First-principles data

Crystal; Symmetry; System; Functional; Result
RuCu; C2/m; -; r²SCAN; magnetic moment 0.0 μB/atom
Nb2Mn; No. 139; (103)-oriented surface, spin polarization neglected; r²SCAN; workfunction 4.5 eV
SrNbVO6; P21/c; -; r²SCAN; calculated direct gap E_g^dir 3.62 eV
BaCaTc2O6; No. 146; -; r²SCAN; magnetic moment 0.0 μB/atom
WOI2; P-1; -; HSE06+D3; ρ_calc 6.08 g/cm³
Fe2Ni3Si3; No. 63; double counting: fixed, bands: r2scan, kelvin: 600; r²SCAN+DMFT at 600 K with a fixed double counting; magnetic-ion contribution to the states at the poorer edge of the DMFT gap (0 if there is no gap or a wide band sets it) 0.00 %
WZn3As4; No. 2; -; r²SCAN+rVV10; atomic volume 19 Å^3/atom
Fe2In3VO9; No. 186; -; r²SCAN+U; formation energy -1.9 eV per atom